Computed values

Task: estimate the r2SCAN result for interstitial H near the interface of amorphous Y2O3 on amorphous SiO2 (2.0 Å into the amorphous SiO2 from interface 1, bonded to 1 O at charge +1, bonded to 1 Si at charge -1) (remark: one site in one model; shallow levels aren't counted; includes a wider rearrangement of the stack).
Answer: preferred charge state for a Fermi level at the valence band top of amorphous Y2O3 1 e and stable charge state with the Fermi level at the conduction band minimum of a-Y2O3 -1 e